crystal; symmetry; functional; result
Ca2MgS3; P2/m; r2SCAN; calculated Eg 3.15 eV
Ba2ZnSb; Fm-3m; r2SCAN; enthalpy of formation -0.72 eV/atom
Ir3Sn/Ir(111) (ε = +1.2%, T = 150 °C); -; RPBE; "energy of the most favorable exchange with the second layer 1.67 eV; CO adsorption energy E_ads -1.47 eV"
Th4SrN5; No. 129; r²SCAN+rVV10; magnetic moment 0.00 μB/atom